r²SCAN-L gives Pd3Ni4 (Imm2) (no spin) an electronic density of states near the Fermi level (within about 0.4 eV) of 2.115 states/eV per atom.
HSE06 predicts that Cd$_2$NF (No. 227) (remark: doubtful: it includes the strain energy of another functional's geometry) has a formation energy per atom of -0.43 eV atom⁻¹.